1. MoOF⁺ → F⁺ + MoO in the gas phase: ωB97M-V//ωB97X-D3(BJ) (remark: not checked against measurements) dissociation energy at 0 K 15.05 eV
2. short-circuited Mo(110)/Hf0.5Zr0.5O2(001)/Mo(110) capacitor with a polar Pca2_1 film, 10 cation planes thick, ordered alloy, bcc Mo strained to fit the film, abrupt single-domain model, polarization counted from cubic fluorite: TASK on r²SCAN+rVV10 geometries (remark: the same calculation in r2SCAN+rVV10 missed its lab check; includes any change in the interface's bonding) change in the electron barrier on polarization switching (pointing away from the electrode minus toward it) 0.20 eV
3. one Cd atom on free-standing monolayer 1H-WS2 with one W vacancy, where it lands, in a periodic sheet of 80 atoms: r²SCAN+rVV10 highest filled level relative to the vacuum (on the atom's side) -5.50 eV, lowest empty level relative to the vacuum (on the atom's side) -5.19 eV
4. W_Ni at the (110) twin boundary of MnP-type NiSi, substituting for Ni 2.7 Å from the boundary plane, one solute atom per 0.68 nm²: r2SCAN (remark: not checked against measurements) segregation energy from a substitutional site in bulk NiSi (negative if bound) -0.21 eV
5. amorphous SiO2 with 4.1 OH per nm², C atom (in a molecule with no bond to the surface; bonded to 3 H and C; one of 2 alike) of intact adsorbed SiMe3(NEt2), coverage 0.69 per nm²: r²SCAN on r²SCAN+rVV10 geometries (remark: one small patch, and a learned potential made the glass; the surface is metastable, as it has a lower form; at best metastable, as a reacted form is lower) Bader charge of C (ground state) 0.03 e, Bader charge of C (with the core hole, counting its charge) -1.10 e, adsorbate's gain of Bader electrons with the core hole (which overstates the charge transfer) 0.05, range of the initial-state C 1s shifts over the like atoms (highest less lowest) 0.25 eV
6. low-density a-InGaZnO4 model with ρ = 4.75 g·cm⁻³, Zn atom (with a share of the trapped electrons; neighbours O at 1.85 and 2.05 Å; nearest metal In at 2.53 Å; 2.18 Å from the defect) at an O vacancy (charge 0; the missing O was bonded to 1 In and 2 Zn; nearest metals In at 2.0 Å, Zn at 2.2 Å, Zn at 2.6 Å, Ga at 3.1 Å and Ga at 3.3 Å): HSE06 ΔSCF on r²SCAN geometries (remark: not checked against measurements; a learned potential made the glass; includes a lasting rearrangement of the glass) core-level Zn 2p binding-energy shift (relative to its element's mean in the defect-free film) 0.35 eV
7. RhF3 on MnP-type RhSi(011), Si-terminated, in the b < a < c axis setting: rev-vdW-DF2 zero-point energy change on adsorption 0.04 eV, net Bader charge on the adsorbate -1.55 e, work function change on adsorption (one adsorbate per 1.58 nm²) 0.83 eV, highest harmonic wavenumber of the adsorbate 592 cm-1
8. the gas-phase dissociation WSCl2⁻ → WSCl + Cl⁻: ωB97M-V//ωB97X-D3(BJ) (remark: not checked against measurements; a ground state's spin is unsure) dissociation energy at 0 K 3.07 eV